{"compound": "CdZnS2", "space_group": "P3m1", "system": "-1.5% biaxial strain in the (0001) plane", "method": "GGA-PBE", "lattice constant a [Å]": 3.947, "lattice constant c [Å]": 20.07, "density [g/cm³]": 4.450, "mean distance to the nearest neighbour [Å]": 2.411, "shortest distance from S to its first shell of neighbours [Å]": 2.342, "longest distance from S to its first shell of neighbours [Å]": 2.547}
{"compound": "W5Mo2", "space_group": "C2/m", "system": "-1.6% biaxial strain in the (010) plane", "method": "GGA-PBE", "lattice constant a [Å]": 9.384, "lattice constant b [Å]": 4.558, "lattice constant c [Å]": 5.193, "density [g/cm³]": 16.70, "mean distance to the nearest neighbour [Å]": 2.706, "shortest distance from Mo to its first shell of neighbours [Å]": 2.704}